{"formula": "NiAs-type ScTe", "sg": "P6₃/mmc, no. 194", "case": "+2% strain along [11̄00], no Poisson relaxation", "xc": "HISS", "computed E_gap [eV]": 0.00}
{"formula": "monoclinic In₂SiGeO₇", "sg": "P2₁, no. 4", "xc": "DD-r2SCANH", "computed E_gap [eV]": 5.77}
{"formula": "monoclinic B₄NP₂As", "sg": "Cm, no. 8", "xc": "HSE", "computed E_gap [eV]": 1.09}
{"formula": "monoclinic AgSbTe", "sg": "C2/c, no. 15", "xc": "vdW-DF3-opt1", "computed E_gap [eV]": 0.35}
{"formula": "Co2PtNiAlSi", "sg": "I212121", "case": "-1.5% biaxial strain in the (100) plane", "xc": "optB88-vdW", "computed E_gap [eV]": 0.00}
{"formula": "orthorhombic ordered AlAs₀.₂₅Sb₀.₇₅", "sg": "Amm2, no. 38", "case": "under an applied pressure of 3 GPa", "xc": "r²SCAN", "computed E_gap [eV]": 0.90}
{"formula": "trigonal TiMo₂Se₆", "sg": "P3m1, no. 156", "case": "biaxial ε∥ = -1.5%, (0001) plane", "xc": "HSE06+D3(BJ)", "computed E_gap [eV]": 0.00}
{"formula": "ScGa2AlN4", "sg": "P-4m2", "case": "-3% biaxial strain in the (110) plane, other dimensions held", "xc": "r²SCAN", "computed E_gap [eV]": 2.97}
{"formula": "Li6AsSb", "sg": "P-6m2", "xc": "LDA", "computed E_gap [eV]": 0.53}
{"formula": "Mo3Ru4Al", "sg": "Cmmm", "case": "on the lattice of Ta3Ru4Al", "xc": "HSE12", "computed E_gap [eV]": 0.00}
{"formula": "InP", "case": "biaxial ε∥ = -1%, (110) plane", "measured": "unstrained InP (sphalerite, F-43m): band gap 1.35 eV (at Γ)", "xc": "r2SCAN0", "computed E_gap [eV]": 2.48}
{"formula": "Bi3AlO", "sg": "Pm-3m", "xc": "HSE", "computed E_gap [eV]": 0.00}